DFT results

W1 Zn12 (Im-3, No. 204) was studied in PET-OMat-S (machine-learned potential), where its lowest Γ-point phonon frequency excluding acoustic modes (imaginary reported as negative) equals 33.86 cm^-1.

Within PET-OMat-S (machine-learned potential), Ge1 Pb4 Se3 Te2 (R-3m, No. 166) is found to have a lowest Γ-point phonon frequency excluding acoustic modes (imaginary reported as negative) of -75.29 cm^-1.

Nb5W2 (I4/mmm) was studied in PET-OMat-S (machine-learned potential), where its lowest Γ-point phonon frequency excluding acoustic modes (imaginary reported as negative) equals 49.97 cm^-1.

Within SevenNet-0 (machine-learned potential), Fe3 Mn2 Ni1 Pt2 (Pmm2, No. 25) (remark: not the ground state; doubtful: it relaxed to a cell whose proportions differ from the given one's by over 8%) is found to have a lowest Γ-point phonon frequency excluding acoustic modes (imaginary reported as negative) of -48.45 cm^-1.

Within BEEF-vdW, C<sub>5</sub>H<sub>3</sub>Br<sub>2</sub>N (Fmm2, No. 42) is found to have a lowest Γ-point phonon frequency excluding acoustic modes (imaginary reported as negative) of 24.95 cm^-1.

Ta5 Ti3 (Im-3m, No. 229) (on the lattice of Ta5W3) was studied in DFT (PBEsol), where its lowest Γ-point phonon frequency excluding acoustic modes (imaginary reported as negative) equals 24.11 cm^-1.

monoclinic ferrocene (C<sub>10</sub>H<sub>10</sub>Fe) (at 3 GPa) was studied in r²SCAN+D3(BJ), where its lowest Γ-point phonon frequency excluding acoustic modes (imaginary reported as negative) equals 64.65 cm^-1.

Within PET-OMat-S (machine-learned potential), Cr1 Mn1 V4 (P4/mmm, No. 123) is found to have a lowest Γ-point phonon frequency excluding acoustic modes (imaginary reported as negative) of 96.10 cm^-1.

Within PET-OMat-S (machine-learned potential), Ag1 Co3 Sn3 (Cm, No. 8) is found to have a lowest Γ-point phonon frequency excluding acoustic modes (imaginary reported as negative) of 71.86 cm^-1.

Ca1 Co1 Ga2 Mg1 (P4/mmm, No. 123) was studied in PET-OMat-S (machine-learned potential), where its lowest Γ-point phonon frequency excluding acoustic modes (imaginary reported as negative) equals 50.57 cm^-1.

Cu4 S1 Sc4 Se7 (Imm2, No. 44) was studied in PET-MAD-S 1.6 (machine-learned potential), where its lowest Γ-point phonon frequency excluding acoustic modes (imaginary reported as negative) equals 20.88 cm^-1.

C5 Nb2 Si2 V1 (P3m1, No. 156) was studied in PET-OMat-S (machine-learned potential), where its lowest Γ-point phonon frequency excluding acoustic modes (imaginary reported as negative) equals 31.90 cm^-1.

H1 Na1 Sn1 (P2<sub>1</sub>/m, No. 11) was studied in BEEF-vdW, where its lowest Γ-point phonon frequency excluding acoustic modes (imaginary reported as negative) equals -38.17 cm^-1.

Within GFN1-xTB (tight binding), MoPd8 (I4/mmm) is found to have a lowest Γ-point phonon frequency excluding acoustic modes (imaginary reported as negative) of 36.63 cm^-1.

Within MACE-MPA-0+D3(BJ) (machine-learned potential), Cs1 Ge1 Li2 O4 Rb1 (P-1, No. 2) is found to have a lowest Γ-point phonon frequency excluding acoustic modes (imaginary reported as negative) of 55.43 cm^-1.

Within MACE-MPA-0 (machine-learned potential), Ru1 Ti7 (I4/mmm, No. 139) is found to have a lowest Γ-point phonon frequency excluding acoustic modes (imaginary reported as negative) of 84.59 cm^-1.